DFT results

r2SCAN+D3(BJ) gives orthorhombic W2MoNbSe8 (Pmm2, orthorhombic) a mean density of states in a window of roughly ±0.4 eV centred on EF of 0.235 states/eV per atom and a mixing enthalpy with respect to Pmm2 NbMo3Se8 and Pmm2 NbW3Se8 of -1.684 meV/atom.